hydroxyl-terminated α-Al2O3(0001) at a bridging OH coverage of 15.3 nm⁻², Al atom (in C2H6Al; bonded to 2 C, and to 2 O of the surface) of the adsorbed product of the step O-H* + AlMe3 → O-AlMe2* + CH4, θ = 0.73 nm⁻² by r2SCAN ΔSCF on r2SCAN+rVV10 geometries (remark: its lab check passed, but had no case like this; its calibration, in a metal, may not carry over; the product may have lower forms) → core-level Al 2p3/2 binding energy (from the vacuum level of the adsorbate-free surface, calibrated to one measured line) 76.86 eV